According to r²SCAN+rVV10, K₃Ce₃MnS₈ in R-3m, rhombohedral has a mean Bader charge (K) of 0.82 e, a mean Bader charge (Ce) of 1.96 e, a mean Bader charge (Mn) of 1.30 e and a mean Bader charge (S) of -1.20 e. At the r²SCAN level, Sc₄Rh₃Au in P4/mmm, tetragonal shows a mean Bader charge (Sc) of 1.59 e, a mean Bader charge (Rh) of -1.64 e and a mean Bader charge (Au) of -1.44 e. According to r²SCAN, Ba₃MoN₄ in Pbca, orthorhombic has a mean Bader charge (Ba) of 1.42 e, a mean Bader charge (Mo) of 2.06 e and a mean Bader charge (N) of -1.58 e. At the r²SCAN+U level, La₂MgWO₆ in P-1, triclinic shows a mean Bader charge (La) of 2.13 e, a mean Bader charge (Mg) of 1.76 e, a mean Bader charge (W) of 2.43 e and a mean Bader charge (O) of -1.41 e. At the r²SCAN level, Ti₄NbRu₅ in P4/mmm, tetragonal shows a mean Bader charge (Ti) of 1.45 e, a mean Bader charge (Nb) of 1.13 e and a mean Bader charge (Ru) of -1.39 e. At the r²SCAN+rVV10 level, AgBiNpS₄ in Imma, orthorhombic shows a mean Bader charge (Ag) of 0.51 e, a mean Bader charge (Bi) of 1.37 e, a mean Bader charge (Np) of 2.03 e and a mean Bader charge (S) of -0.98 e. According to r²SCAN, Ba2Sn in Pnma has a mean Bader charge (Ba) of 1.11 e and a mean Bader charge (Sn) of -2.23 e. According to r²SCAN, SrSn₃ in P4mm, tetragonal has a mean Bader charge (Sr) of 1.34 e and a mean Bader charge (Sn) of -0.45 e. At the r²SCAN level, Zr₆Ni₁₆Al₇ in Fm-3m, cubic shows a mean Bader charge (Zr) of 1.49 e, a mean Bader charge (Ni) of -1.32 e and a mean Bader charge (Al) of 1.74 e. According to r²SCAN, CsCl-type LaAg in Pm-3m, cubic has a mean Bader charge (La) of 1.32 e and a mean Bader charge (Ag) of -1.32 e. At the r²SCAN+U level, Na₃CoIn₃O₈ in R-3m, rhombohedral shows a mean Bader charge (Na) of 0.87 e, a mean Bader charge (Co) of 1.66 e, a mean Bader charge (In) of 1.89 e and a mean Bader charge (O) of -1.24 e. At the r²SCAN+U level, Y₂CoGeO₆ in P2₁/c, monoclinic shows a mean Bader charge (Y) of 2.25 e, a mean Bader charge (Co) of 1.38 e, a mean Bader charge (Ge) of 2.50 e and a mean Bader charge (O) of -1.40 e.